Calculated properties

Compound, Symmetry, Functional, Formation enthalpy [eV atom⁻¹]
MgSn2HgSe4, "P2/m, No. 10", DFT (PBEsol), -0.53
InGaB3Sb5, "Cm, No. 8", DFT (PBEsol), 0.33
NaBrCl2, P63/mmc, DFT (r2SCAN), -1.12
Cu2CdSnSeTe3, Cm, N12, -0.22
Li2Ba2ZrS5, "C2/m, No. 12", DFT (PBEsol), -1.81
Ba2Sr2AsSe2I, "P2/m, No. 10", DFT (PBEsol), -1.74
MgAu3In2, P-3m1, DFT (r2SCAN), -0.30
Bi2Cl2I3Br, "P1, No. 1", r²SCAN+D3(BJ), -0.95